Computed values

compound; symmetry; system; functional; remark; formation energy [eV]
Ba3Fe2HfO9; No. 164; neutral O_{i}, 30-atom cell, chemical potentials of the pure elements; SCAN+rVV10; doubtful: it includes the strain energy of another functional's geometry; 0.94
AgBiIn; No. 216; neutral V_{Ag}, 24-atom cell, chemical potentials of the pure elements; r2SCAN; -; 0.02
TiSn3NbS10; P3m1; neutral Ti-on-Sn antisite (site 2 of 3), 45-atom cell, from the pure elements; MACE-MPA-0 (machine-learned potential); doubtful: it includes the strain energy of another functional's geometry; -2.41
Y2TaNbSi2; P-4m2; neutral H interstitial, 24-atom cell, from the pure elements; BLYP; doubtful: it includes the strain energy of another functional's geometry; -0.95
Cd2MgS4Zn; No. 160; neutral V_{Cd} (site 1 of 2), 32-atom cell, chemical potentials of the pure elements; r2SCAN; -; 4.53
GeS; -; neutral S vacancy in a sheet, 32-atom cell, Ge-rich; HSE06; doubtful: it includes the strain energy of another functional's geometry; 2.04
BiI6Na2Tl; No. 146; neutral Tl_{Na} (site 2 of 2), 30-atom cell, chemical potentials of the pure elements; r2SCAN; -; 1.48
In5P3Sb2; C2; neutral In vacancy (site 3 of 3), 40-atom cell, from the pure elements; PBEsol; doubtful; 3.17
Fe3Ni2Y; No. 191; neutral Y_{Fe}, 36-atom cell, chemical potentials of the pure elements; r2SCAN; -; 1.71
Al4Co2Mn; No. 166; neutral Al_{i}, 42-atom cell, chemical potentials of the pure elements; PET-OMat-S (machine-learned potential); -; 0.82
InMg7; No. 225; neutral V_{In}, Mg-rich environment, 64 atoms per supercell; PBEsol; doubtful; 0.86
AlIn3Sb4; No. 38; neutral V_{In} (site 2 of 2), 32-atom cell, chemical potentials of the pure elements; r2SCAN; doubtful; 2.79
Ca3Pd2Ag; P4/mmm; neutral Pd vacancy, 24-atom cell, from the pure elements; MACE-MPA-0 (machine-learned potential); -; 1.27
Cd4S5Te2Zn3; No. 160; neutral Te_{Zn} (site 2 of 3), 42-atom cell, chemical potentials of the pure elements; GAM; doubtful: it includes the strain energy of another functional's geometry; 2.92
AlB4N5; I-4; neutral Al-on-B antisite, 30-atom cell, from the pure elements; rSCAN; doubtful: it includes the strain energy of another functional's geometry; 1.19
Al2As2In3N3; No. 8; neutral V_{N} (site 2 of 3), 30-atom cell, chemical potentials of the pure elements; r2SCAN; -; 2.36
InAlO3; R3; neutral H interstitial, 40-atom cell, from the pure elements; r2SCAN-L; doubtful: it includes the strain energy of another functional's geometry; 1.37
Ga3La2SnZn4; No. 115; neutral B_{i}, 30-atom cell, chemical potentials of the pure elements; r2SCAN+SOC; doubtful: it includes the strain energy of another functional's geometry; 2.79
Cl6Na2SnSr; No. 146; neutral V_{Cl} (site 1 of 2), 30-atom cell, chemical potentials of the pure elements; PBEsol; -; 3.68
Al7Ba2Zn; No. 115; neutral V_{Al} (site 1 of 5), 40-atom cell, chemical potentials of the pure elements; r2SCAN+SOC; doubtful: it includes the strain energy of another functional's geometry; 1.52
Y4ZnSe3; Pm-3m; neutral Zn vacancy, 32-atom cell, from the pure elements; vdW-DF3-opt2; doubtful: it includes the strain energy of another functional's geometry; 1.36
Ni3Ta4; No. 65; neutral Ni_{Ta} (14-fold site), Ni-rich environment, 28 atoms per supercell; GAM; doubtful: it includes the strain energy of another functional's geometry; -0.33
AgCuNiSn; R-3m; neutral Sn vacancy (next to 2 Cu and 6 Ni), 32-atom cell, from the pure elements; PBEsol; -; 1.25
GeKLaSe4; No. 4; neutral Ge_{Se} (site 1 of 4), 28-atom cell, chemical potentials of the pure elements; AM05; doubtful: it includes the strain energy of another functional's geometry; 3.11
Al2CV6; No. 71; neutral Vac_{V} (14-fold site), 36-atom cell, chemical potentials of the pure elements; SevenNet-l3i5 (machine-learned potential); doubtful: it relaxed to a cell whose proportions differ from the given one's by over 8%; 2.35
HfPd6Ta; No. 194; neutral C_{i}, 32-atom cell, chemical potentials of the pure elements; PET-OMat-S (machine-learned potential); -; 1.86
AgPt2Se3; No. 164; neutral Ag_{Pt} (6-fold site), 36-atom cell, chemical potentials of the pure elements; mBEEF; -; 1.32
CoMo5Ta6; No. 71; neutral C_{i}, 24-atom cell, chemical potentials of the pure elements; HSE06; doubtful: it includes the strain energy of another functional's geometry; -0.12
In5Ga2P3As4; Cm; neutral As vacancy (site 2 of 4), 42-atom cell, from the pure elements; HSE06; doubtful: it includes the strain energy of another functional's geometry; 2.89
SrSnGeO5; C2/c; neutral H interstitial, 32-atom cell, from the pure elements; PBEsol; -; 1.13
Ba3O9Ti2Zr; No. 38; neutral Zr_{i}, 30-atom cell, chemical potentials of the pure elements; r2SCAN; -; 6.41
AsB6P5; No. 8; neutral V_{P} (site 1 of 5), 24-atom cell, chemical potentials of the pure elements; PBEsol; doubtful: the cell, or its vacuum, may be too small for this result; 4.82